compound & theory & GB segregation free energy [eV] & strongest segregation energy [eV] & solute misfit volume [Å3] \\
\hline
Mg in the Ir matrix (T = 850 K) & DFT-r2SCAN & -0.328 & -0.592 & 0.652 \\
Ga in the Mo matrix (T = 700 K) & DFT-r2SCAN & -0.589 & -0.856 & -1.346 \\
S in Cu at 800 K & DFT-r2SCAN & -0.928 & -1.268 & 3.911 \\
Hg in Mo at 650 K & DFT-r2SCAN & -1.283 & -1.574 & 3.710 \\
Ti in the Mo matrix (T = 550 K) & DFT-r2SCAN & 0.032 & 0.005 & -0.261 \\
Ru in the Rh matrix (T = 550 K) & DFT-r2SCAN & -0.090 & -0.081 & -0.249 \\
Cd in the Ta matrix (T = 550 K) & DFT-r2SCAN & -0.420 & -0.324 & 1.522 \\
Pt in the Ru matrix (T = 900 K) & DFT-r2SCAN & -0.364 & -0.496 & 1.634 \\
Rh impurity in HCP Co at T = 600 K & DFT-r2SCAN & -0.155 & -0.246 & 4.287 \\
Ag in the Ti matrix (T = 750 K) & DFT-r2SCAN & -0.261 & -0.220 & -0.794 \\
Zn in the Mo matrix (T = 500 K) & DFT-r2SCAN & -0.579 & -0.955 & -1.741 \\
Na in W at 850 K & DFT-r2SCAN & -1.221 & -1.445 & 0.799 \\
Cu in the Rh matrix (T = 400 K) & DFT-r2SCAN & -0.212 & -0.272 & -1.515 \\
Ti in the Au matrix (T = 750 K) & DFT-r2SCAN & -0.222 & -0.165 & -1.593 \\
Os in the Cu matrix (T = 550 K) & DFT-r2SCAN & -0.165 & -0.255 & 3.760 \\
Tl in the Pd matrix (T = 400 K) & DFT-r2SCAN & -0.270 & -0.437 & 6.194 \\